Calculated properties

Q: What does r²SCAN on HSE06 geometries give for Be substituting for Si adjacent to Be substituting for Si (Be_Si–Be_Si) in 4H-SiC (No. 186) (4H polytype, charge -1, spin 1/2, on the hexagonal site of Si and the hexagonal site of Si, about C1 symmetry, nucleus: Be with 3 C at 1.80 to 1.81 Å, part of the defect, 3.86 Å from the atom with the most spin)?
A: The isotropic hyperfine coupling constant for ⁹Be is -0.27 MHz, the axial component b of the beryllium-9 hyperfine tensor (A∥ = A_iso + 2b) is -0.20 MHz, the e²qQ/h (⁹Be) is 2.02 MHz and the spin density integrated over the atom's Voronoi cell is -0.004 electrons.

Task: estimate the r²SCAN on HSE06 geometries result for B on Ga's site next to Be on Ga's site in wurtzite GaN (P63mc) (charge 0, spin 1/2, about Cs symmetry, nucleus: Be with 3 N at 1.70 to 1.71 Å, part of the defect, 2.83 Å from the atom with the most spin).
Answer: isotropic hyperfine coupling constant for ⁹Be 0.80 MHz, axial component b of the beryllium-9 hyperfine tensor (A∥ = A_iso + 2b) -0.42 MHz, e²qQ/h (⁹Be) 2.07 MHz and spin density integrated over the atom's Voronoi cell 0.004 electrons

Q: What does r²SCAN on HSE06 geometries give for Be on Ga's site in β-Ga2O3 (C2/m) (charge 0, spin 1/2, on the Ga site with 4 O at a mean 1.84 Å, about Cs symmetry, nucleus: Be with 3 O at 1.60 to 1.65 Å, part of the defect, 1.98 Å from the atom with the most spin)?
A: The isotropic hyperfine coupling constant for ⁹Be is 2.49 MHz, the axial component b of the beryllium-9 hyperfine tensor (A∥ = A_iso + 2b) is -0.88 MHz, the e²qQ/h (⁹Be) is 1.22 MHz and the spin density integrated over the atom's Voronoi cell is -0.008 electrons.

Task: estimate the HSE result for Be substituting for Al adjacent to C substituting for N (Be_Al–C_N) in w-AlN (charge -1, spin 1/2, about C3v symmetry, nucleus: Be with 3 N at 1.77 Å, part of the defect, 2.2 Å from the atom with the most spin).
Answer: isotropic hyperfine coupling constant for ⁹Be -2.27 MHz, axial component b of the beryllium-9 hyperfine tensor (A∥ = A_iso + 2b) -2.24 MHz, e²qQ/h (⁹Be) 1.35 MHz, asymmetry parameter of the electric-field-gradient (EFG) tensor 0.00, spin density integrated over the atom's Voronoi cell 0.094 electrons and atomic s spin population ρs (PAW sphere) 0.002 electrons